clean adatom/rest-atom reconstructed Si(111)-(2×2) after uptake of 3.9 HBr/nm², 1.53 nm² supercell; r²SCAN+rVV10 (remark: a rebuilt layer, which a real surface needn't reach); mean Bader charge before the modification (surface Si bonded to 1 Br of the added atoms) 0.02 e; mean Bader charge after the modification (surface Si bonded to 1 Br of the added atoms) 0.52 e; mean length of the intact back bonds to Si before the modification (surface Si bonded to 1 Br of the added atoms) 2.394 Å; mean length of the intact back bonds to Si after the modification (surface Si bonded to 1 Br of the added atoms) 2.357 Å
4H-SiC(0001):H (1 ML H on the top Si layer) after substitution of 1.0 H nm⁻² by Cl, 0.98 nm² supercell; r²SCAN+rVV10 (remark: on the hexagonally stacked one of this polytype's two terraces); mean Bader charge before the modification (surface Si bonded to 1 Cl of the added atoms) 2.87 e; mean Bader charge after the modification (surface Si bonded to 1 Cl of the added atoms) 2.93 e; mean length of the intact back bonds to C before the modification (surface Si bonded to 1 Cl of the added atoms) 1.879 Å; mean length of the intact back bonds to C after the modification (surface Si bonded to 1 Cl of the added atoms) 1.868 Å
HBr/Y₂O₃(111) (bixbyite phase, coverage 3.1 nm⁻², clean starting surface), 1.94 nm² supercell; r²SCAN+rVV10 (remark: a rebuilt layer, which a real surface needn't reach); mean Bader charge before the modification (surface O bonded to 1 H of the added atoms) -1.45 e; mean Bader charge after the modification (surface O bonded to 1 H of the added atoms) -1.36 e; mean length of the intact back bonds to Y before the modification (surface O bonded to 1 H of the added atoms) 2.198 Å; mean length of the intact back bonds to Y after the modification (surface O bonded to 1 H of the added atoms) 2.413 Å